Simulation summary

Pt on Si's site with added H near the interface of SiO2 on Si(001) (model 3), 3.4 Å into the Si from interface 1; HSE06 (remark: one site in one model); integrated spin density in charge state -2: 1 μ_B; Hirshfeld spin on the main spin-bearing atom, Pt, q = -2: 0.25 μ_B